Simulation summary

## amorphous InZnO_x (In/Zn = 1/2), In atom (bonded to 5 O; 3.83 Å from the defect) at an O vacancy holding one H (charge -1; as H on metal; the missing O was bonded to 1 In and 2 Zn; nearest metals Zn at 1.8 Å, Zn at 2.0 Å, In at 2.2 Å, In at 3.2 Å and Zn at 3.3 Å)
r2SCAN meta-GGA results
remark: such values missed their lab check, which had only other elements; a learned potential made the glass; it may ionize in a larger cell; metals trap two of the electrons, and in HSE06 such forms are almost never as stable as charge +1
C_Q(¹¹⁵In): 181 MHz
EFG tensor asymmetry: 0.52

## Cl-terminated Si(100)-(2×1) (one Cl per dimer atom), etch step (*Si)2(*SiCl)Si• + CH2F2(g) → (*Si)2(*SiCl)SiF + CH2F(g) (the dangling bond taking F from CH2F2), 1.18 nm² supercell
rev-vdW-DF2//r²SCAN+rVV10 results
remark: r2SCAN+rVV10 missed its lab check on barriers; semilocal DFT tends to lower or remove radicals' barriers
barrier height ΔE‡ above the adsorbed pre-reaction complex: 0.57 eV
E(TS) − E(separated reactants): 0.38 eV
energy barrier for the back reaction from the adsorbed product complex: 0.94 eV
maximum energy increase from any state to any later state along the reaction path, counting desorption: 0.57 eV

## (0001) surface of β-Si3N4 terminated by NH2 (6.0 nm⁻²) and NH (6.0 nm⁻²), etch step (*N)2ZrF2 + H2O(g) → (*N)ZrF2(OH) + *NH (H2O breaking the Zr-N back bond; once the site has reacted with 1 HF; Zr in place of the reacting Si atom; the site also has a dative bond to *NH; the site also has a dative bond to *NH2), 1.50 nm² supercell
r²SCAN+rVV10 results
length of the new zirconium–oxygen bond in the reaction product: 1.99 Å
length of the new nitrogen–hydrogen bond in the reaction product: 1.02 Å

## substrate-free HfO2 film with a thickness of 5 cation layers, cut parallel to the (111) plane of the polar Pca21 crystal, c-axis polarization, 4 H2O added to each side of the slab, in-plane cell area 45 Å²
LDA on r²SCAN+rVV10 geometries results
remark: not checked against measurements; includes the effect of the field from its faces' net charge
slab energy in excess of the bulk crystal and free H2O at 0 K, divided by the total area of both surfaces: -0.582 J/m2
E_form from bulk monoclinic P21/c and free molecular H2O at 0 K: -114.7 meV per cation

## H-terminated Si(001)-(2×1) under +1.5% biaxial strain, reaction Sn (second layer) + Si (top layer) → Sn (top layer) + Si (second layer) (direct exchange between the top two layers; the two bonded atoms swap places directly, with no adatom or vacancy to help), surface cell area 2.44 nm²
r²SCAN+rVV10 results
remark: not checked against measurements
energy of reaction: 0.11 eV

## zinc-blende AlAs, Li substituting for Al, charge state -2, free-carrier scattering neglected, defect concentration 1 × 10²⁰ cm⁻³
HSE06 (partly with r²SCAN force constants) + T-matrix and Boltzmann transport results
remark: the same calculation in r2SCAN missed its lab check on dopants that give free carriers; the defect's scattering is probably a little low; the change in the bonds probably reaches beyond the atoms calculated
κph at 300 K for a 20 nm phonon-boundary scattering length: 6.73 W/(m·K)
κph at 300 K for a 100 nm phonon-boundary scattering length: 13.7 W/(m·K)
κph at 300 K for a 1000 nm phonon-boundary scattering length: 25.2 W/(m·K)

## monoclinic ZrO2 [P21/c], Cl on O's site next to a vacancy of Zr, in its lowest form at each charge
r2SCAN meta-GGA results
remark: not checked against measurements
defect relaxation volume in charge state -1 at EF = E_VBM: 1.0 Å³
relaxation volume (charge state -1, electron reservoir at the CBM): 0.9 Å³
slope of defect formation energy vs. (001) biaxial tensile strain, charge state -1, Fermi level at VBM: -92 meV/%
formation energy change per unit tensile strain under [100] uniaxial stress, q = -1, EF at the valence band maximum: -11 meV/%

## gas-phase reaction WBr4 → WBr3 + Br
a collision-limit estimate on CCSD(T)//PBE0-D3(BJ) with Lindemann falloff results
remark: not checked against measurements
upper bound on the rate constant as log10(k/s⁻¹), 300 °C, 100 Pa N2: -11.9

## S* on Al/Ir-terminated IrAl(110), sulfur in the energetically favored site, area density 2.0 nm⁻²
BEEF-vdW on rescaled rev-vdW-DF2 geometries results
remark: the same calculation in rev-vdW-DF2 missed its lab check on pure metals
reaction energy for H2S(g) → S(ads) + H2(g) (negative if exothermic): -1.39 eV

## surface reaction CCH2CH2CO* + O* ⟶ CCHCH2CO* + OH* on the Ru(0001) slab
harmonic transition-state theory on optB88-vdW//rev-vdW-DF2 results
remark: the same calculation in rev-vdW-DF2 missed its lab check on barriers
lg(kf/s⁻¹) at 200 °C, site-normalised, unit coverages: -3.6
lg(kf/s⁻¹) at 300 °C, site-normalised, unit coverages: -0.7
lg(kf/s⁻¹) at 400 °C, site-normalised, unit coverages: 1.3
log10 kb (s⁻¹ per site, unit coverages) at 300 °C: 5.1

## SnBr2⁻ formation by electron attachment to gas-phase SnBr3 with loss of a neutral bromine atom
PBE0-D3(BJ)//ωB97X-D3(BJ) results
remark: not checked against measurements
reaction threshold energy from thermochemistry at 0 K: -0.19 eV

## the gas-phase dissociative ionization e⁻ + IrH(PF3)2 → IrH(PF3) + PF3⁺ + 2 e⁻
PBE0-D3(BJ)//ωB97X-D3(BJ) results
remark: not checked against measurements
reaction threshold energy from thermochemistry at 0 K: 13.28 eV

## 4H-CSi [P63mc, No. 186], pair made of O at an interstitial site and F at an interstitial site, 4H polytype, charge 0, spin 1/2, about Cs symmetry, nucleus: Si with 1 O at 1.75 Å, 1 F at 1.80 Å and 3 C at 1.89 Å, 2.72 Å from the atom with the most spin
PBEsol on HSE06 geometries results
remark: this charge is never the stable one
N↑ − N↓ in the atom's Voronoi cell: 0.020 electrons

## gas-phase reaction BH2Et → BH2 + Et
r²SCAN-D4//PBE0-D3(BJ) results
remark: not checked against measurements
BDE at 298 K: 396.8 kJ/mol

## near-interface oxygen vacancy in a-HfO2/a-Al2O3, at a depth of 1.7 Å in amorphous HfO2 from interface 2, with 1 Al and 2 Hf nearest neighbors
HSE06 hybrid DFT results
remark: one site in one model; includes a wider rearrangement of the stack; the carrier is trapped on other atoms nearby; not converged with the cell's size; a lower structure may be missing; this method missed its lab check
vertical trap level ET − EV(a-HfO2) for charge +1 → +2: 2.89 eV
reorganization energy in the final charge state, q = +1 → +2: 1.29 eV
total mass-weighted displacement, +2/+1: 4.4 amu^½ Å

## GaN(10-10) with one NH2 adsorbed at each top-layer Ga site and one H at each top-layer N site, O atom (in ClMoO2; bonded to Mo) of the adsorbed product of the step N-H* + MoO2Cl2 → N-MoO2Cl* + HCl, surface concentration Γ = 1.01 nm⁻²
r²SCAN ΔSCF on r²SCAN+rVV10 geometries results
remark: its lab check passed, but had no case like this; the product may have lower forms; less sure, as electrons probably drifted into a level that the hole pulls down
oxygen 1s ionisation energy referred to the adsorbate-free surface's vacuum level after calibration against a single measured line: 534.76 eV

## otherwise clean GaAs(001)-c(4×4)α, reaction H2(g) + CH3* → H* + CH4(g) (exchange with a surface group; the molecule's H atom bonds to the surface group's C atom, and the rest of the molecule stays on the surface) at a surface Ga atom, a neighbouring As bears H, the dimer is the middle one of its block, 1.28 nm² cell
rev-vdW-DF2//r²SCAN+rVV10 results
remark: not checked against measurements
ΔE‡ (from the adsorbed state): 1.87 eV
apparent activation energy (TS relative to the separated reactants): 1.82 eV
reverse barrier height with respect to the products in their adsorbed state: 2.22 eV

## Si-site Co at the coincidence heterointerface of CoSi2(111) (Si termination) with Ti(0001), area per antisite 0.86 nm², commensurate at 7:12 surface cells, twist angle of 10.9°, in-plane strains of -2.2% and -2.2% in Ti
RPBE results
remark: the same calculation in r2SCAN missed its lab check; an idealized interface, with no sites tried inside the Ti; the partner has distorted; the interface was relaxed in a higher electronic state; the conductor would break within itself first
Rice–Wang work-of-separation change per antisite atom with the antisite on the Ti fracture surface, negative if embrittling: 0.26 eV

## fluorinated wurtzite ZnO(10-10) with 11.9 F/nm², reaction Zn(NMe3)* + 2 F* → Zn vacancy + ZnF2(NMe3)(g) at a top Zn atom (originally bonded to 4 F and 1 O), surface unit cell of 1.34 nm²
RPBE//r²SCAN+rVV10 results
remark: not checked against measurements; a state may be metastable; the surface is metastable, as it has a lower form
E_des(etch product): 0.91 eV

## Hf(MeCp)2Me(OMe) adsorbed on amorphous SiO2 with 4.1 OH per nm², coverage 0.69 × 10¹⁴ cm⁻², molecular state
RPBE-D3//r²SCAN+rVV10 results
remark: the same calculation in r2SCAN+rVV10 missed its lab check; one small patch, and a learned potential made the glass; the surface is metastable, as it has a lower form
adsorption energy E_ads (negative = exothermic): -1.34 eV

## Al(OMe)3 adsorbed on bare Cu(111), coverage 1.14 × 10¹⁴ cm⁻², molecular state
vdW-DF2 results
shortest adsorbate–surface Al–Cu distance: 2.59 Å

## bare Co(0001) surface, reaction Ru(EtCp)2 → Ru(EtCp)* + EtCp* (Ru(EtCp)2 = bis(ethylcyclopentadienyl)ruthenium) at a full inhibitor layer of aniline (bound by aniline → C6H6N* + ½ H2; 2.0 per nm²), 1.47 nm² surface unit cell
rev-vdW-DF2//r²SCAN+rVV10 results
remark: not checked against measurements; the inhibitors move aside, over an unknown barrier
ΔE, separated reactants → adsorbed products: 0.13 eV

## pristine TiN (100) facet, Si atom (bonded to 3 Cl, and to Ti of the surface) of intact adsorbed Si2Cl6, surface concentration Γ = 0.86 nm⁻²
PBEsol ΔSCF on r²SCAN+rVV10 geometries results
remark: not checked against measurements; partly dissociated, with a bond stretched by over 18%
Si 2p3/2 binding energy shift with respect to Si bound to 3 Cl and another Si in gaseous Si2Cl6 (adsorbate-free surface's work function added): -4.49 eV

## gaseous chlorine trifluoride (ClF3), Cl atom (bonded to 3 F), isolated-molecule calculation
r²SCAN+rVV10 results
shortest Cl–F bond: 1.61 Å
longest Cl–F bond: 1.71 Å

## reaction SiN(C(CH3)(NCH(CH3)2))(CH(CH3)2)* → iPr-amd* + Si* on Ni/Si-terminated NiSi(111), iPr-amd: N,N'-diisopropylacetamidinate
r²SCAN+rVV10//rev-vdW-DF2 results
remark: the same calculation in rev-vdW-DF2 missed its lab check; the barrier may be too low, as DFT didn't follow the whole path
forward barrier Ea,fwd, referenced to the adsorbed reactant: 1.00 eV

## Nb_Ti in free-standing monolayer TiS3
r²SCAN+rVV10 results
remark: such values missed their lab check
charge-state transition level (+/0) referenced to the VBM: 0.10 eV
charge-state transition level (+/0) under the CBM: 0.42 eV
(+1/0) charge transition level relative to the vacuum level: -5.49 eV

## CCHCHCHCHC(a) → CHCHCHC(a) + CHC(a) at the Si-terminated Mo3Si(110) surface
r²SCAN+rVV10//rev-vdW-DF2 results
remark: the same calculation in rev-vdW-DF2 missed its lab check
forward barrier Ea,fwd, referenced to the adsorbed reactant: 1.51 eV

## gaseous Mo(O)HBr2
PBE0-D3(BJ) results
Mo-L bond length (L bound through O): 1.639 Å
Mo-L bond length (L bound through H): 1.664 Å
Mo-L bond length (L bound through Br): 2.394 Å
intrinsic atomic orbital charge on the central Mo: 1.15 e
QTAIM charge on the central Mo: 1.91 e

## tantalum-doped 2H-WS2 (P63/mmc) at a doping level of 5.7×10²⁰ atoms/cm³ (3.12% W-site substitution), bulk layered structure, periodically repeated neutral impurities, r2SCAN+rVV10 lattice of the pure host, spin-orbit coupling not included
LAK on r²SCAN+rVV10 geometries results
remark: not checked against measurements
energy of the conduction valley at 0.25 of the way from K to H relative to the band edge (undoped host): 0.163 eV
change on doping in the energy of the conduction valley at 0.25 of the way from K to H relative to the band edge: 0.014 eV

## Zn-Zr co-doped wurtzite Al0.75Sc0.25N with 2.08% Zn and 2.08% Zr on the cation sites, unstressed, disorder represented by a single Al34Sc12ZrZnN48 quasirandom cell
DFT-LDA results
√(C33^D/ρ): 8.87 km s⁻¹

## gas-phase dissociative ionization e⁻ + W(OMe)4 → W(OMe)3 + OCH3⁺ (rearranged) + 2 e⁻
ωB97M-V//ωB97X-D3(BJ) results
remark: not checked against measurements
reaction threshold energy from thermochemistry at 0 K: 11.23 eV

## CuAu-I ordered In0.5Ga0.5As [P-4m2, No. 115], W substituting for Ga, atomically ordered alloy, global-minimum geometry for each charge state q
HSE06 hybrid DFT results
remark: not checked against measurements
lowest diagonal component of the elastic dipole tensor in its principal axes, for charge state +1 and a Fermi level at the valence band edge (positive if it swells the crystal): -0.4 eV
middle eigenvalue of the elastic dipole tensor, charge state +1, EF at the valence band maximum (positive for lattice expansion): 2.7 eV
largest principal value of the elastic dipole tensor in charge state +1 with the Fermi level at the VBM (positive for lattice expansion): 2.7 eV